| compound | space group | system | method | remark | result |
|---|---|---|---|---|---|
| hexagonal MoP | P-6m2 | platinum diffusion via vacancies, occupying the P lattice site, associated with a missing P atom | DFT-r2SCAN | - | net atomic charge of Pt from Bader analysis, lowest-energy state -0.94 e; magnetic moment of Pt in the lowest-energy state 0 μ_B; defect-induced volume change upon relaxation, lowest-energy state 1.3 Å3; d_min(Pt-Mo) in the lowest-energy configuration 2.54 Å; d_min(Pt-P) in the lowest-energy configuration 3.09 Å |
| Ru(0001), with a quarter layer of O in hcp hollows (2×2) | - | Pt atom (bonded to 4 C, and to 3 Ru of the surface) of intact adsorbed Pt(MeCp)Me3, coverage 0.99 per nm² | r2SCAN on r2SCAN+rVV10 geometries | partly dissociated, with a bond stretched by over 18% | ground-state partial charge on Pt from Bader analysis 0.23 e; net Bader charge of the core-ionized platinum atom, core-hole charge included 0.17 e; gain in QTAIM electron population of the adsorbate due to the core hole (exaggerates the charge transfer) 0.98 |
| orthorhombic ZrSi₂ | Cmcm | platinum diffusing interstitially, lattice parameters ordered b > a > c | DFT-r2SCAN | - | q_Bader(Pt) at the transition state -2.05 e; magnetic moment of Pt at the transition state 0 μ_B; V_rel (saddle point) 19.9 Å3; closest Pt-Si contact in the saddle-point configuration 2.30 Å; closest Pt-Zr contact in the saddle-point configuration 2.82 Å |